First-principles data

a free-standing (-111) film of 5 cation layers cut from monoclinic (P21/c) ZrO2, with 1 × (O added as a peroxide) on each face per 44 Å² cell by r²SCAN+rVV10 (remark: not checked against measurements) => bond length averaged over cation layer 1 as counted from each of the two surfaces 2.128 Å, bond length averaged over cation layer 2 as counted from each of the two surfaces 2.144 Å, bond length averaged over cation layer 3 as counted from each of the two surfaces 2.142 Å
atomic F adsorbed on W(110) by detailed balance with unit sticking on rev-vdW-DF2 (remark: this method missed its lab check on binding energies) => log10 of the thermal desorption rate constant k_des in s⁻¹ at 200 °C -39.2, log10 of the thermal desorption rate constant k_des in s⁻¹ at 300 °C -29.8, log10 of the thermal desorption rate constant k_des in s⁻¹ at 400 °C -23.3
gas-phase dissociation ZnEt(NiPr2)⁻ → Zn(NiPr2) + C2H5⁻ by ωB97M-V//ωB97X-D3(BJ) (remark: not checked against measurements; the ion is at best metastable) => dissociation energy D_0 2.84 eV
h-BN-like Al0.67Sc0.33N with 25% Ga substitution on the cation sublattice, layers constrained to be planar, stress-free, one quasi-random Al20Sc16Ga12N48 cell by r²SCAN+rVV10 => V/N_cation 22.40 Å³, c/a 1.274